Computed values

[rVV10] TaSnTiSe6 [P3m1, No. 156], substitutional phosphorus impurity at the selenium site (site 6 of 6), 1 out of 24 (remark: doubtful): substitution energy E_sub = 0.68 eV
[SevenNet-0 (machine-learned potential)] CuNi2Co4 [P3m1, No. 156]: enthalpy of formation = 0.03 eV atom⁻¹
[r2SCAN meta-GGA] CdGa2O4 [P-42m], neutral Cd vacancy, 28-atom cell: average outward displacement of the defect's nearest neighbors = -0.112 Å, largest displacement of a host atom = 0.292 Å
[DFT-LDA] GeTe, neutral Ge-on-Te antisite in a sheet, 32-atom cell, Te-rich (remark: doubtful: it includes the strain energy of another functional's geometry): E_form = 1.18 eV
[r2SCAN+rVV10] AgCsF3 [I4/mcm, No. 140], substitutional oxygen impurity at the fluorine site (5-fold site), 16.7% O substitution: mean density of states in a window of roughly ±0.4 eV centred on E_F = 0.611 states/eV per atom
[r2SCAN+rVV10] WSrO4 [C2/c, No. 15], substitutional gold impurity at the tungsten site, 1 out of 4: net spin magnetic moment per cell = 3 μ_B, highest spin moment of any atom = 0.595 μ_B
[TM] Ni3Pt4Fe [P4mm, No. 99], neutral iron-on-platinum antisite (next to 4 Fe, 4 Ni and 4 Pt), pure-element reservoirs, 32-atom supercell (remark: doubtful: it includes the strain energy of another functional's geometry): E_form = 0.17 eV
[DFT (PBEsol)] TaRh7 [Fm-3m], Fe substituting for Rh (next to 12 Rh), 1 in 28 (remark: doubtful): net spin magnetic moment per cell = 1.663 μ_B
[DFT (PBEsol)] AlZrMg, (10-10)-oriented film, around 14 Å in thickness, indices relative to the ordered structure's axes (remark: doubtful: the average over energy may be far from the value at the Fermi level itself, and can even change the other way): mean density of states in a window of roughly ±0.2 eV centred on E_F = 0.811 states/eV per atom
[HISS] Ba2CuGeSi2 [Fmmm]: mean density of states in a window of roughly ±0.4 eV centred on E_F = 0.187 states/eV per atom
[DFT (PBEsol)] In2Pt3 [P6_3/mmc, No. 194], substitutional lead impurity at the indium site (site 2 of 3), 1 out of 16: mean density of states in a window of roughly ±0.4 eV centred on E_F = 0.231 states/eV per atom
[HSE06 hybrid DFT] B5P2AsSb2 [R3m, No. 160], substitutional tin impurity at the antimony site (site 2 of 2), 1 out of 6: calculated energy separation between the highest filled and lowest empty states = 0.000 eV
[PBEsol+DMFT] SbVS4 [C2/m, No. 12]: calculated E_g = 0.00 eV
[HSE06 hybrid DFT] CsAgCl3 [I4/mmm] (remark: doubtful): mean density of states in a window of roughly ±0.4 eV centred on E_F = 0.184 states/eV per atom
[DFT (PBEsol)] Pd8Te7Cl [Pmm2, No. 25], middle pair (remark: doubtful: the cell's symmetry or starting geometry may have kept it from a lower structure): pairwise interaction energy ΔE_int (positive = repulsive) = 0.162 eV
[r2SCAN meta-GGA] In4CdMgO8 [R3m, No. 160], neutral indium vacancy (4-fold site), supercell size: 28 atoms: average outward displacement of the defect's nearest neighbors = 0.147 Å, largest displacement of a host atom = 0.231 Å